{"formula": "SrCaHf2O6", "sg": "Fm-3m", "xc": "PBEsol", "Poisson's ratio ν_H in the Hill approximation": 0.259, "v_L (polycrystal) [km/s]": 6.574, "v_t (polycrystal) [km/s]": 3.751, "Debye temperature Θ_D from the average sound velocity [K]": 518.9}
{"formula": "Ag2BiAsSnS6", "sg": "P312", "xc": "LDA", "volume per atom [Å³/atom]": 20.6}